{"compound": "FeIn2S4", "space_group": "I-42m", "method": "r²SCAN+rVV10 shifted to the HSE06 gap", "calculated E_onset − E_g [eV]": 0.43, "direct absorption onset at α = 10 μm⁻¹ [eV]": 3.08, "direct contribution to the absorption coefficient at 589 nm [per μm]": 0.00, "ideal PCE at 0.5 μm absorber thickness (direct transitions only) [%]": 10.6}
{"compound": "rhombohedral Tl4Nd3DyS8", "space_group": "#166", "method": "r²SCAN+rVV10 shifted to the HSE06 gap", "remark": "4f levels left out", "calculated E_onset − E_g [eV]": 0.92, "direct absorption onset at α = 10 μm⁻¹ [eV]": 3.79, "direct contribution to the absorption coefficient at 589 nm [per μm]": 0.00, "ideal PCE at 0.5 μm absorber thickness (direct transitions only) [%]": 3.6}
{"compound": "hexagonal RbPaTe3", "space_group": "#194", "method": "r²SCAN shifted to the HSE06 gap with spin–orbit coupling", "calculated E_onset − E_g [eV]": 0.35, "direct absorption onset at α = 10 μm⁻¹ [eV]": 1.37, "direct contribution to the absorption coefficient at 589 nm [per μm]": 24, "ideal PCE at 0.5 μm absorber thickness (direct transitions only) [%]": 1.3}
{"compound": "rhombohedral BiAuS2", "space_group": "#166", "method": "r²SCAN+rVV10 shifted to the HSE06 gap", "calculated E_onset − E_g [eV]": 0.98, "direct absorption onset at α = 10 μm⁻¹ [eV]": 2.89, "direct contribution to the absorption coefficient at 589 nm [per μm]": 0.00, "ideal PCE at 0.5 μm absorber thickness (direct transitions only) [%]": 7.2}
{"compound": "monoclinic Tl3Ca2PaS6", "space_group": "#12", "method": "r²SCAN+rVV10 shifted to the HSE06 gap", "calculated E_onset − E_g [eV]": 0.54, "direct absorption onset at α = 10 μm⁻¹ [eV]": 3.50, "direct contribution to the absorption coefficient at 589 nm [per μm]": 0.00, "ideal PCE at 0.5 μm absorber thickness (direct transitions only) [%]": 3.9}
{"compound": "SrGdCuTe2S", "space_group": "Cmcm", "method": "r²SCAN+rVV10 shifted to the HSE06 gap", "calculated E_onset − E_g [eV]": 0.59, "direct absorption onset at α = 10 μm⁻¹ [eV]": 2.69, "direct contribution to the absorption coefficient at 589 nm [per μm]": 3.3, "ideal PCE at 0.5 μm absorber thickness (direct transitions only) [%]": 16.4}
{"compound": "monoclinic LiAg3Np2S6", "space_group": "#12", "method": "r²SCAN shifted to the HSE06 gap", "calculated E_onset − E_g [eV]": 0.04, "direct absorption onset at α = 10 μm⁻¹ [eV]": 1.87, "direct contribution to the absorption coefficient at 589 nm [per μm]": 11, "ideal PCE at 0.5 μm absorber thickness (direct transitions only) [%]": 29.4}
{"compound": "hexagonal PbSe", "space_group": "#194", "method": "r²SCAN+rVV10 shifted to the HSE06 gap", "calculated E_onset − E_g [eV]": 0.38, "direct absorption onset at α = 10 μm⁻¹ [eV]": 1.49, "direct contribution to the absorption coefficient at 589 nm [per μm]": 19, "ideal PCE at 0.5 μm absorber thickness (direct transitions only) [%]": 5.0}